First-principles data

Q: What does harmonic transition-state theory on RPBE//rev-vdW-DF2 give for the surface reaction Rh(CH2CHCH2)(CO)2_ads → Rh(CO)2_ads + CH2CHCH2_ads on Rh(111) with an O precoverage of 7.9 × 10¹⁴ atoms/cm² (1.01 nm² cell) (remark: the layer rearranges into a higher form than its reference, and a lower one may exist; the search may have missed a lower arrangement of the layer; DFT didn't follow the whole path; may be too fast, as any rise to the separated fragments isn't counted)?
A: The log10(k1/s⁻¹), forward step, T = 200 °C is -11.8, the log10(k1/s⁻¹), forward step, T = 300 °C is -7.6, the log10(k1/s⁻¹), forward step, T = 400 °C is -4.7 and the log10(reaction probability per collision from the gas) at 300 °C, site blocking by the layer ignored is -26.7.

Task: estimate the r2SCAN result for an O atom (bonded to 2 In and 1 Ga; 3.78 Å from the defect) at interstitial H (charge +1; as a hydroxyl; nearest metals In at 2.6 Å, In at 2.6 Å, Ga at 2.6 Å, Ga at 2.7 Å and In at 3.0 Å) in amorphous In-Ga-Zn-O (In:Ga:Zn = 3:2:1) (remark: not checked against measurements; a learned potential made the glass; without the cell's charged background, about 0.2 eV higher per unit of positive charge; with the core hole its sign may differ).
Answer: initial-state O 1s core-level binding energy shift relative to the O average in the defect-free film -0.37 eV and initial-state O 1s core-level shift (CLS) from the same atom's binding energy in the pristine structure 0.18 eV

Task: estimate the r2SCAN+rVV10 result for I/Ru(10-10) with 6.5 I atoms nm⁻² adsorbed on the originally clean surface (0.92 nm² cell) (remark: from a provisional projection; its electronic state is in doubt; r2SCAN+rVV10's magnetism here may be an artefact).
Answer: mean ICOHP of the intact Ru–Ru back bonds before modification, for surface Ru bonded to 1 I of the added atoms -1.60 eV and ⟨ICOHP⟩ of intact Ru–Ru backbonds, after modification, surface Ru with 1 added I -1.56 eV

Q: What does PBEsol on HSE06 geometries give for a C_O-Zn_Al pair in alpha-Al2O3 [R-3c, No. 167] (charge 0, spin 1/2, about C1 symmetry, nucleus: Al with 5 O at 1.85 to 1.99 Å and 1 C at 2.04 Å, 2.04 Å from the atom with the most spin) (remark: this charge is never the stable one; the isotropic part lacks core polarization)?
A: The ²⁷Al isotropic hyperfine coupling constant is 50.8 MHz and the ²⁷Al dipolar hyperfine coupling b (A∥ = a_iso + 2b) is 6.68 MHz.